Simulation summary

CuHg2BS4 [I-4], (100) surface, ending in S over S, from the bulk band edges; DFT-HSE06; ionization energy 5.41 eV
gamma-TeO2 [P212121], (011) surface, ending in Te over 2 O, from the bulk band edges; DFT-HSE06; ionization energy 6.97 eV
BaP₁₀(011) slab [No. 36], 2 P termination above P, from the bulk band edges; DFT-HSE06; ionization energy 6.21 eV
Ba2Cu2CoO2S2 [I4/mmm], (101) surface, ending in S over Cu, from the bulk band edges; DFT-r2SCAN; ionization energy 3.41 eV